compound, space group, lab value, functional, remark, formation enthalpy [eV atom⁻¹]
La5N4Sb, C2/m, -, GGA-PBEsol, -, -1.3
Ti3MoN2, Imm2, -, GGA-PBEsol, doubtful: it includes the strain energy of another functional's geometry, -1.2
L12 Pt3In, Pm-3m, -, PET-MAD-S 1.6 (machine-learned potential), -, -0.4
Bi2RuAlO6, R-3, -, RPBE, doubtful: it includes the strain energy of another functional's geometry, -1.2
Y2Co11Ni6, R-3m, -, GGA-PBE, -, -0.2
KLiSe2, P6_3/mmc, -, GGA-PBEsol, -, -0.8
Ge5S3Te2, I4/mmm, -, RPBE, doubtful: it includes the strain energy of another functional's geometry, 0.0
RhCoAl2, C2/m, -, GGA-PBE, not the ground state; doubtful: it includes the strain energy of another functional's geometry, -0.5
TlGaTe2, P-6m2, -, PET-OMat-S (machine-learned potential), doubtful: it includes the strain energy of another functional's geometry, -0.2
Nb3TaSi8, C222, -, GGA-PBE, -, -0.5
rock-salt ScN, Fm-3m, "formation enthalpy = -284.5 kJ/mol, or -1.474 eV/atom (single crystal, 298 K)", GGA-PBE, -, -1.9
Al4TeSe2S, P3m1, -, PBE+D4, -, -0.6
NaLiMn2Se4, Pm, -, MACE-MPA-0 (machine-learned potential), -, -0.6
GaP, P4/mmm, "GaP (sphalerite, F-43m): formation enthalpy = -24.8 kcal/mol, or -0.538 eV/atom (298 K, from cell with red phosphorus, emf)", GGA-PBE, -, 0.3
SnCdO2, P2_1/m, -, GGA-PBE, doubtful: it includes the strain energy of another functional's geometry, -1.1
Pb5S3Te2, I-4m2, -, LDA, doubtful: it includes the strain energy of another functional's geometry, -0.2
HfSSe, P3m1, -, MS2, doubtful: it includes the strain energy of another functional's geometry, -1.5
CdGePb2O4, I4mm, -, rVV10, -, -1.1
KLuSeTe, Pmm2, -, PW91, doubtful: it includes the strain energy of another functional's geometry, -1.3
IrPtCu2Al8, C222, -, MACE-MPA-0 (machine-learned potential), -, -0.5
TaNbN2, P3m1, -, revTPSS, doubtful: it includes the strain energy of another functional's geometry, -0.7
Li3Al, I4/mmm, -, GGA-PBE, -, -0.1
CaZrSb2Si2, Imm2, -, GGA-PBE, -, -0.2
In3PAsSb, Imm2, -, GGA-PBE, -, -0.2
ZrSn3Se8, R-3m, -, r²SCAN, -, -0.7
Ga5AlN6, R3, -, MACE-MPA-0 (machine-learned potential), -, -0.7
In4Ga2Sb3As3, Cm, -, PBE+D3(BJ), doubtful: it includes the strain energy of another functional's geometry, -0.1
AlInN2, Pmma, -, MACE-MPA-0 (machine-learned potential), doubtful: it includes the strain energy of another functional's geometry, -0.2
Rb2Ag2SiGeO6, C2, -, MACE-MPA-0+D3(BJ) (machine-learned potential), -, -1.7
SnSi3C4, P3m1, -, revTPSS, -, 0.0
Ge2Al2O5, P-3m1, -, LDA, doubtful: it includes the strain energy of another functional's geometry, -2.1
Cd3BeS2Se2, P3m1, -, RPBE, -, -0.6